Calculated properties

At the r2SCAN meta-GGA level, a (100)-oriented surface of YCu8 (Immm) shows a specific surface energy of 1.6 J/m2. At the r2SCAN+rVV10 level, a (01-12)-oriented surface of Cs2InGaF6 (R-3m) shows a specific surface energy of 0.2 J/m2. According to r2SCAN meta-GGA, a (130)-oriented surface of Zr21S8 (I4/m) has a specific surface energy of 1.6 J/m2. According to r2SCAN meta-GGA, a (001)-oriented surface of V8O15 (P-1) has a specific surface energy of 1.1 J/m2. At the r2SCAN meta-GGA level, a (010)-oriented surface of Ni31B30 (C2/m) (treated as non-magnetic) shows a specific surface energy of 1.0 J/m2. According to r2SCAN+U+rVV10, a (103)-oriented surface of CuAl2O4 (I41/amd) (remark: may be polar) has a specific surface energy of 1.9 J/m2. According to r2SCAN meta-GGA, a (100)-oriented surface of LaGa6 (P4/nbm) has a specific surface energy of 0.8 J/m2. At the r2SCAN meta-GGA level, a (10-10)-oriented surface of Ho3CuSiSe7 (P63) shows a specific surface energy of 0.6 J/m2. According to r2SCAN meta-GGA, a (21-31)-oriented surface of KPt4Cu (P-6m2) has a specific surface energy of 1.4 J/m2. At the r2SCAN+rVV10 level, a (110)-oriented surface of Mg3Si4O10F2 (Cc) (remark: perhaps lowered by a distortion) shows a specific surface energy of 2.1 J/m2. At the r2SCAN+U level, a (211)-oriented surface of Cu3Al2W2O12 (Pn-3) (remark: may be polar) shows a specific surface energy of 1.5 J/m2. At the r2SCAN+rVV10 level, a (114)-oriented surface of Ni2Mn2Th5N9 (I4/mmm) shows a specific surface energy of 1.7 J/m2.